Simulation summary

- ordered Al0.25In0.75N in Pm-3m, cubic: r2SCAN+D3(BJ) (remark: doubtful: it includes the strain energy of another functional's geometry) excess enthalpy over a mechanical mixture of Fm-3m AlN and Fm-3m InN 213.0 meV per atom
- ordered Al0.75In0.25N in Pm-3m, cubic: WC (remark: doubtful: it includes the strain energy of another functional's geometry) excess enthalpy over a mechanical mixture of Fm-3m AlN and Fm-3m InN 253.6 meV per atom